Fe3Pd2 in I4/mmm by MACE-MPA-0 (machine-learned potential) → largest normal-mode wavenumber at the simulation cell's Brillouin-zone center 229.7 cm-1
KTlTeSe4 in Cm, +1.6% biaxial strain in the (001) plane by DFT (PBEsol) → lowest ω_opt(Γ) (< 0 if imaginary) 33.17 cm-1
PbSi4C2Ge3 in Imm2 by hybrid DFT (HSE06) → calculated E_gap 0.00 eV
LaSeO3Cl in P2_1/m by hybrid DFT (HSE06) → lowest ω_opt(Γ) (< 0 if imaginary) 38.80 cm-1
SnPt3Te8 in C2/m by rev-vdW-DF2 → atomic volume 27.8 Å3/atom
BaCo2F6 in P-31m, +0.8% uniaxial strain along [11-20] by hybrid DFT (HSE06) → calculated E_gap 5.08 eV
HfSi2C3 in P3m1 by MACE-MPA-0 (machine-learned potential) (remark: doubtful: the cell is unstable against strain in DFT) → C11 253.0 GPa, C12 141.9 GPa, C13 86.53 GPa, C33 316.4 GPa, C44 -71.07 GPa
MgRhCu2 in I4/mmm by DFT (PBEsol) → mean density of states in a window of roughly ±0.2 eV centred on E_F 0.553 states/eV per atom, mean Fermi speed 4.260 10⁵ m/s, arithmetic mean of the Voigt and Reuss shear moduli 40.03 GPa, Young's modulus (Voigt–Reuss–Hill average) 109.7 GPa, C11 194.9 GPa, C12 87.85 GPa
Cd3HgS3Te in Pc by DFT (r2SCAN) → direction-averaged hole mass m_h (harmonic mean) 0.303 mₑ, largest normal-mode wavenumber at the simulation cell's Brillouin-zone center 282.0 cm-1, alloy formation enthalpy from the Pmn21 parent compounds Hg4S3Te and Cd4S3Te 2.165 meV/atom
Sr4MgAg in P4/mmm by MACE-MPA-0 (machine-learned potential) (remark: without LO-TO splitting) → maximum zone-center phonon frequency (no LO-TO splitting) 155 cm-1
Cu2CdPbTe4 in I-42m by DFT (PBEsol) (remark: without LO-TO splitting) → maximum zone-center phonon frequency (no LO-TO splitting) 178 cm-1
ordered AlSb0.75As0.25 in R-3m by hybrid DFT (HSE06) → atomic volume 21.9 Å3/atom
BaZnPH in P3m1 by PBEsol on HSE06 bands + spin-orbit coupling → μ_n (directional avg., T = 300 K) 122.6 cm2/V·s, electron mobility perpendicular to the c axis at 300 K 166.2 cm2/V·s, μ_e,∥c (300 K) 35.49 cm2/V·s, directionally averaged hole mobility at 300 K 59.24 cm2/V·s, 300 K ab-plane hole mobility μ_h 75.19 cm2/V·s, hole mobility along the c axis at 300 K 27.33 cm2/V·s
Ca2SiTe4 in I-42m by PET-MAD-S 1.6 (machine-learned potential) → lowest ω_opt(Γ) (< 0 if imaginary) 11.17 cm-1
Sr3ZnO in Pm-3m by DFT (r2SCAN) → mean density of states in a window of roughly ±0.2 eV centred on E_F 0.869 states/eV per atom
Rb2CsIrCl6 in I4/m by rMS-RPBEl → atomic volume 36.1 Å3/atom